Simulation summary

[PBE0-D4//rev-vdW-DF2] solid Hf(C12H28N2Si2)2 (C12H28N2Si2 has SMILES C[Si](C)(C)[N-]C1CCCCC1[N-][Si](C)(C)C), molecular crystal, sp. gr. P31, primitive cell with 3 formula units, hypothetical packing borrowed from the Zr analogue (remark: the same calculation in rev-vdW-DF2 missed its lab check on differences between like compounds): static sublimation energy (no vibrations) = 124.5 kJ/mol, sublimation enthalpy at 298 K (estimated as the static energy minus 2RT) = 119.5 kJ/mol, D4 dispersion part of the static sublimation energy = 150.4 kJ/mol
[rev-vdW-DF2] (-111) facet of monoclinic HfO2 hydroxylated to 2.3 terminal and 2.3 bridging OH sites per nm², band of the antisymmetric Mo-O stretch of O bonded to Hf and Mo (one mode per cell) at the reacting site after the step O-MoO2Cl* + H2O → O-MoO2(OH)* + HCl (earlier: MoO2Cl2 binds at O-H and loses Cl as HCl), cell covering 1.3 square nanometres (remark: such values missed their lab check in r2SCAN+rVV10; the product may have lower forms): harmonic wavenumber = 775 cm-1